With r²SCAN, we obtain for ordered ZnSe0.2S0.8 (I-4m2) a calculated Kane energy of the transition across the least direct gap of 6.82 eV.
Calculations on MgTiIn2(103) surface (P4/mmm) with r²SCAN+rVV10 yield a work function of 4.08 eV.
Calculations on Li2MnTi3O8 (P31c) with r²SCAN+U yield a volume of 10.7 Å³ per atom.
Calculations on Tb3Co7Be2 (R-3m) with r²SCAN, harmonic yield a highest phonon at Γ without the LO shift by r2SCAN of 509 cm⁻¹, a most imaginary phonon (negative, or 0 if there is none) by r2SCAN of -32 cm⁻¹, a lowest optical phonon at Γ (negative if imaginary) by r2SCAN of 47 cm⁻¹, a top of the phonon spectrum by r2SCAN of 509 cm⁻¹ and a lowest phonon among the waves that double the cell (negative if imaginary) by r2SCAN of -32 cm⁻¹.
Calculations on zinc blende Ge0.5Si0.5 with r²SCAN yield a density-of-states mass of the electrons of 1.20 mₑ, a density-of-states mass of the holes of 0.95 mₑ, an electrons' least distance to the next band, among the states near their edge of 0.30 eV, an electron mass in the lightest direction of 0.29 mₑ, an electron mass in the heaviest direction of 0.29 mₑ and a distance from the electrons' edge to the other spin's of 0.00 eV.
With r²SCAN, intrinsic part, bands filled at 300 K, we obtain for NiSbSe (P213) a spin Hall conductivity in r2SCAN of 294 ħ/e S/cm and a spin Hall conductivity in r2SCAN with the spin along its own flow of 92 ħ/e S/cm.
Calculations on YNi4Zn8 (I4/mmm) with r²SCAN yield a shear modulus of 51.9 GPa and a Young's modulus of 137 GPa.
Calculations on Cs2AgBiCl6 double perovskite with DD-RSH-CAM with spin-orbit coupling yield a calculated excess of the least direct gap over the band gap by DD-RSH-CAM of 0.52 eV.
In the lab, Sc2S3 (Fddd) shows a band gap of 2.8 eV. Calculations on Sc2S3 (Fddd) with r²SCAN yield a calculated least direct gap of 1.41 eV.
Calculations on Ba2ZnAs2 (Ibam) with HSE06 with spin-orbit coupling where it matters, at 300 K yield a density-of-states mass of the holes in HSE06 of 1.55 mₑ.
With r²SCAN+rVV10, we obtain for Cu2CdGeTe2Se2 (C2) a density of 5.93 g/cm³, an energy above competing phases of 21 meV/atom and a cohesive energy of 3.30 eV/atom.
With r²SCAN+rVV10, we obtain for Nb2CuAl3(11-20) surface (R-3m) a work function of 4.60 eV.
Calculations on HfNb2C3(110) surface (I4/mmm) with r²SCAN yield a work function of 3.44 eV.
With r²SCAN, we obtain for ScHfN2(100) surface (I41/amd) a work function of 1.82 eV.
With DD-r²SCANH with spin-orbit coupling, we obtain for ordered CaTe0.25Se0.75 (R3m) a calculated band gap of 3.91 eV.
Calculations on Ca3SnTe4 (R-3m) (temperature: 300) with Boltzmann equation in r²SCAN yield a mean lattice thermal conductivity at 300 K by the Boltzmann equation in r2SCAN of 2.06 W/(m K), a lattice thermal conductivity in its worst direction at 300 K by the Boltzmann equation in r2SCAN of 1.96 W/(m K), a ratio of the best direction's lattice thermal conductivity to the worst's at 300 K by the Boltzmann equation in r2SCAN of 1.07, a mean width of the phonons, as a share of their frequency, at 300 K by the Boltzmann equation in r2SCAN of 2.58 % and a share of the lattice thermal conductivity that is tunnelling between modes at 300 K by the Boltzmann equation in r2SCAN of 11.09 %.